Compound & Symmetry & Case & Method & Remark & Result \\
\hline
Zr2CN & P4/mmm & 1 + 1 superlattice & PBEsol & - & elastic Debye temperature 729.4 K \\
tetragonal Nb$_{2}$Ni$_{3}$ & P4/nmm & - & PBEsol & - & energy of formation -0.22 eV/atom \\
monoclinic Zr$_{2}$PtCo$_{3}$Si$_{2}$Ge$_{2}$ & Pm & superlattice, 2/2 stacking & LDA & - & density of states within about 0.4 eV of the Fermi level 0.549 states/eV per atom \\
tetragonal TaNbMn$_{2}$Ni$_{4}$ & P4/mmm & superlattice, 1/1 stacking & PBEsol & - & reflectance at 589 nm 60.43 %; refractive index at 589 nm 4.196; extinction coefficient at 589 nm 3.926; refractive index at 193 nm 0.983; extinction coefficient at 193 nm 2.431 \\
orthorhombic ZrHfSi$_{2}$ & Pmn2$_{1}$ & - & PET-MAD-S 1.6 (machine-learned potential) & - & elastic Debye temperature 432.1 K \\
tetragonal Cr$_{4}$AsP & P4/mmm & superlattice, 1/1 stacking & r2SCAN & not the ground state & net moment 2.19 μB/atom \\
tetragonal Ga$_{4}$P$_{2}$AsSb & I$\bar{4}$ & - & LDA & doubtful: it includes the strain energy of another functional's geometry & energy of formation -0.28 eV/atom \\
trigonal Co$_{2}$Al$_{2}$Ga & P$\bar{3}$m1 & - & r2SCAN & - & density of states within about 0.4 eV of the Fermi level 0.715 states/eV per atom \\
cubic NbAlCo$_{4}$ & F$\bar{4}$3m & superlattice, 1/1 stacking & PBEsol & - & density 8.389 g/cm³; mean distance to the nearest neighbour 2.437 Å; lattice constant a 6.554 Å; mean distance from Al to its 16 nearest neighbours 2.746 Å; mean distance from Nb to its 16 nearest neighbours 2.749 Å \\
tetragonal YScN$_{2}$ & P4/mmm & superlattice, 3/3 stacking & PBEsol & - & energy of formation -1.93 eV/atom \\
trigonal KNaCu$_{2}$Se$_{2}$ & P$\bar{3}$m1 & - & r2SCAN & - & elastic Debye temperature 280.4 K \\
matlockite-type BaFI & P4/nmm & - & PBEsol & doubtful & hole mass (harmonic mean over directions) 0.855 m_e \\